rev-vdW-DF2 predicts that BiTe2Cl4 (P-1) has a formation energy from the elements of -0.76 eV/atom.
PET-OMat-S (machine-learned potential) gives W3Ta2NbAl2 (Pm) (remark: without LO-TO splitting) a highest Γ-point phonon frequency of 326 1/cm.
optPBE-vdW gives TiBi$_2$FeO$_6$ (R3) a highest spin magnetic moment among all atomic sites of 3.520 μ_B.
LDA gives monoclinic tetrathiafulvalene (C$_6$H$_4$S$_4$) (under 6 GPa) a calculated lowest direct bandgap of 0.659 eV.
r²SCAN predicts that Sr2Pt2SiGe5 (Amm2) has a N(E) within ~0.2 eV of E$_F$ of 0.311 states/eV per atom.
r²SCAN+SOC predicts that SrZnBiF (P4/nmm) (+1.5% biaxial strain in the (001) plane, other dimensions held) has a calculated E$_{gap}$ of 0.00 eV.
r²SCAN gives B19 MoRh (ε_[100] = +1.2%, uniaxial) a V/N of 14.6 Å³/atom.
AM05 gives Cu₂BiMnSe₄ (#121) (in the Cu₂InMnSe₄ lattice) a N(E) within ~0.2 eV of E$_F$ of 0.357 states/eV per atom, a spin polarisation near the Fermi level of 86.75 % and a highest spin magnetic moment among all atomic sites of 3.632 μ_B.